Computed values

According to rev-vdW-DF2, gaseous Cd2Cl4, the dimer of CdCl2 (from the crystal with space group R-3m, 1 formula unit per primitive cell) has a dipole moment of 0.00 D and a lowest vibrational frequency in the harmonic approximation of 21 cm^-1.
According to ωB97M-V without VV10//ωB97X-D3(BJ), gaseous TeBr2 (name: tellurium dibromide) has a dipole moment of 1.44 D.
At the PBE0-D3(BJ) level, gaseous Sc(dmap)3 (dmap: 1-dimethylamino-2-propoxo) shows a dipole moment of 2.67 D, a HOMO eigenvalue of -6.31 eV, a calculated E_LUMO − E_HOMO of 6.02 eV, a ZPE of 1361.5 kJ mol⁻¹, a S°(298 K) of 726 J/(mol K) and a harmonic wavenumber of the strongest infrared band of 1186 cm^-1.
According to ωB97M-V without VV10//ωB97X-D3(BJ), gaseous PO2F (name: fluorodioxophosphorus) has a dipole moment of 1.33 D.